First-principles data

trigonal Pd3P2Se6S2 [P-3m1] | r2SCAN+rVV10 (remark: without LO-TO splitting) | maximum zone-center phonon frequency (no LO-TO splitting): 700 cm-1
trigonal YMgCuP2 [P3m1] | r2SCAN meta-GGA (remark: without LO-TO splitting) | maximum zone-center phonon frequency (no LO-TO splitting): 374 cm-1
tetragonal Ba4ZrAs4 [P4_2/nmc] | r2SCAN+rVV10 (remark: without LO-TO splitting) | maximum zone-center phonon frequency (no LO-TO splitting): 257 cm-1
rhombohedral CuHPO4 [R-3] | r2SCAN meta-GGA (remark: without LO-TO splitting) | maximum zone-center phonon frequency (no LO-TO splitting): 3341 cm-1
rhombohedral TaNbV2O6 [R3] | r2SCAN+U (remark: without LO-TO splitting) | maximum zone-center phonon frequency (no LO-TO splitting): 659 cm-1
tetragonal AcPaS4 [P4/mmm] | r2SCAN+rVV10 (remark: without LO-TO splitting) | maximum zone-center phonon frequency (no LO-TO splitting): 321 cm-1
CuAsO3 [R-3] | r2SCAN meta-GGA (remark: has imaginary modes; without LO-TO splitting) | maximum zone-center phonon frequency (no LO-TO splitting): 665 cm-1
polar Dion–Jacobson phase CsNdNb2O7 | r2SCAN meta-GGA (remark: without LO-TO splitting) | maximum zone-center phonon frequency (no LO-TO splitting): 942 cm-1